Computed values

beryllium cadmium mercury selenide BeCdHgSe₃ in #156, biaxial ε∥ = +0.5%, (0001) plane; GLLB-SC; harmonic mean of the directional hole effective masses 0.229 m_e
ClCsF₆ in #166; AM05 (remark: doubtful); harmonic mean of the directional hole effective masses 6.914 m_e